Simulation summary

With r²SCAN, we obtain for an isolated sheet of mercury bromide HgBr₂ an electron affinity of 4.80 eV.